Computed values

According to r2SCAN+rVV10, the polar orthorhombic ZrO2 (Pca2_1) (001) surface (polar axis c, with water at a chemical potential of -1.0 eV from a free molecule's energy at 0 K, lowest termination found, mean of both sides, with H⁺ taken off on the polarization's positive face and H⁺ added on its negative one) (remark: not checked against measurements) has a water coverage of 7.5 H2O per nm².